Simulation summary

Calculations on V2AlC MAX phase (P63/mmc) with PET-MAD-S 1.6 (machine-learned potential) yield a V/N of 11.8 Å^3/atom.

With GFN1-xTB (tight binding), we obtain for ordered Sn0.5Ge0.5 (F-43m) a V/N of 28.3 Å^3/atom.